First-principles data

Mn4Ti3Ge5O20 (P-1) | r2SCAN+U | largest atomic moment 4.19 μB | magnetisation 0.00 T | lead of parallel spins over the best other order -2 meV per magnetic atom
monoclinic CrMnSi4 (P2, no. 3) | r2SCAN meta-GGA | largest atomic moment 1.41 μB | magnetisation 0.17 T | lead of parallel spins over the best other order 3.7 meV per magnetic atom
monoclinic CsV4S8 (C2, no. 5) | r2SCAN meta-GGA | largest atomic moment 1.33 μB | magnetisation 0.00 T
trigonal Fe5Ge6Te6 (P-3m1, no. 164) | r2SCAN meta-GGA (remark: the magnetic order is undecided) | largest atomic moment 2.86 μB | magnetisation 0.34 T | size of the spin polarisation at Fermi level 4 % | lead of parallel spins over the best other order 0.0 meV per magnetic atom
tetragonal Gd2O2Te (I4/mmm, no. 139) | r2SCAN meta-GGA | largest atomic moment 6.85 μB | magnetisation 0.00 T | lead of parallel spins over the best other order -6 meV per magnetic atom
monoclinic Mo2C8O2NCl4 (P2/m, no. 10) | r2SCAN+rVV10 (remark: the magnetic order is undecided) | largest atomic moment 0.07 μB | magnetisation 0.01 T | size of the spin polarisation at Fermi level 3 % | lead of parallel spins over the best other order 2 meV per magnetic atom
tetragonal Cs2Cu5NiSe6 (P-4m2, no. 115) | r2SCAN meta-GGA | largest atomic moment 1.02 μB | magnetisation 0.00 T | size of the spin polarisation at Fermi level 0.00 % | lead of parallel spins over the best other order -4 meV per magnetic atom
monoclinic Ba2InUS6 (P21/c, no. 14) | r2SCANh | largest atomic moment 1.19 μB | magnetisation 0.00 T | lead of parallel spins over the best other order -5 meV per magnetic atom
cubic Mn3Fe2 (P4132, no. 213) | r2SCAN meta-GGA (remark: the magnetic order is undecided) | largest atomic moment 3.83 μB | magnetisation 1.34 T | size of the spin polarisation at Fermi level 28 % | lead of parallel spins over the best other order -99 meV per magnetic atom
rhombohedral Ba3Ir2O9 (R3m, no. 160) | r2SCAN meta-GGA (remark: the magnetic order is undecided) | largest atomic moment 0.98 μB | magnetisation 0.00 T
cubic Li2Sc2O (Fd-3m, no. 227) | r2SCAN+rVV10 (remark: the magnetic order is undecided) | largest atomic moment 0.23 μB | magnetisation 0.16 T | size of the spin polarisation at Fermi level 18 %
orthorhombic Tl2NiMnO6 (Ibca, no. 73) | r2SCAN+U | largest atomic moment 2.78 μB | magnetisation 0.00 T | lead of parallel spins over the best other order -12 meV per magnetic atom
cubic ZnV4Se8 (F-43m, no. 216) | r2SCAN meta-GGA | largest atomic moment 1.53 μB | magnetisation 0.26 T | lead of parallel spins over the best other order 16 meV per magnetic atom
orthorhombic Pa3Rh3Sb4 (Imm2, no. 44) | r2SCAN meta-GGA | largest atomic moment 1.28 μB | magnetisation 0.00 T | size of the spin polarisation at Fermi level 0.00 % | lead of parallel spins over the best other order -16 meV per magnetic atom
TiVMn3Fe4Si3 (P3m1) | r2SCAN meta-GGA | largest atomic moment 2.75 μB | magnetisation 0.18 T | size of the spin polarisation at Fermi level 100 %
monoclinic Na2NiTiO4 (P2/m, no. 10) | r2SCAN meta-GGA | largest atomic moment 1.62 μB | magnetisation 0.00 T | lead of parallel spins over the best other order -7 meV per magnetic atom
cubic K2NaWF6 (Fm-3m, no. 225) | r2SCAN+U (remark: the magnetic order is undecided) | largest atomic moment 1.48 μB | magnetisation 0.23 T | lead of parallel spins over the best other order 0.0 meV per magnetic atom
hexagonal Ca5As3 (P63/mcm, no. 193) | r2SCAN meta-GGA (remark: the magnetic order is undecided) | largest atomic moment 0.06 μB | magnetisation 0.05 T | size of the spin polarisation at Fermi level 4 %
ScCo2B2 (Imm2) | r2SCAN meta-GGA | largest atomic moment 1.48 μB | magnetisation 0.00 T | size of the spin polarisation at Fermi level 0.00 % | lead of parallel spins over the best other order -35 meV per magnetic atom
hexagonal AlMoO3 (P63/mmc, no. 194) | r2SCAN+U | largest atomic moment 1.76 μB | magnetisation 0.00 T | lead of parallel spins over the best other order -122 meV per magnetic atom
NbSi2N4 (R3m) | r2SCAN meta-GGA (remark: the magnetic order is undecided) | largest atomic moment 0.40 μB | magnetisation 0.15 T | size of the spin polarisation at Fermi level 59 % | lead of parallel spins over the best other order 2 meV per magnetic atom
cubic Co3Ni (Pm-3m, no. 221) | r2SCAN meta-GGA | largest atomic moment 2.00 μB | magnetisation 1.71 T | size of the spin polarisation at Fermi level 66 % | lead of parallel spins over the best other order 172 meV per magnetic atom
rhombohedral Fe5TiO8 (R-3m, no. 166) | r2SCAN meta-GGA | largest atomic moment 3.55 μB | magnetisation 0.19 T | size of the spin polarisation at Fermi level 15 % | lead of parallel spins over the best other order -118 meV per magnetic atom
orthorhombic La2RuCN2 (Immm, no. 71) | r2SCAN+rVV10 (remark: the magnetic order is undecided) | largest atomic moment 0.48 μB | magnetisation 0.00 T | size of the spin polarisation at Fermi level 0.00 % | lead of parallel spins over the best other order -2 meV per magnetic atom
tetragonal Mg3NiO4 (I4/mmm, no. 139) | r2SCAN+U+rVV10 | largest atomic moment 1.65 μB | magnetisation 0.00 T | lead of parallel spins over the best other order -118 meV per magnetic atom
La3RuON4 (P4/mbm) | r2SCAN+rVV10 (remark: the magnetic order is undecided) | largest atomic moment 0.42 μB | magnetisation 0.00 T | size of the spin polarisation at Fermi level 0.00 % | lead of parallel spins over the best other order -2 meV per magnetic atom
V3C8O6 (P-31m) | DFT (PBEsol) (remark: the magnetic order is undecided) | largest atomic moment 0.79 μB | magnetisation 0.20 T | size of the spin polarisation at Fermi level 90 % | lead of parallel spins over the best other order 0.0 meV per magnetic atom
cubic Fe2Al3Si (Fd-3m, no. 227) | r2SCAN meta-GGA | largest atomic moment 1.27 μB | magnetisation 0.00 T | size of the spin polarisation at Fermi level 0.00 % | lead of parallel spins over the best other order -39 meV per magnetic atom
rhombohedral NiRhO3 (R-3, no. 148) | r2SCAN meta-GGA | largest atomic moment 1.28 μB | magnetisation 0.24 T | size of the spin polarisation at Fermi level 100 % | lead of parallel spins over the best other order 66 meV per magnetic atom
rhombohedral Mg31NiO32 (R-3m, no. 166) | r2SCAN+U | largest atomic moment 1.69 μB
rhombohedral Co2AlRh3Se2S6 (R-3m, no. 166) | r2SCAN+rVV10 | largest atomic moment 2.18 μB | magnetisation 0.00 T | lead of parallel spins over the best other order -61 meV per magnetic atom
trigonal ScTiTe2 (P-3m1, no. 164) | r2SCAN meta-GGA | largest atomic moment 1.55 μB | magnetisation 0.00 T | size of the spin polarisation at Fermi level 0.00 % | lead of parallel spins over the best other order -126 meV per magnetic atom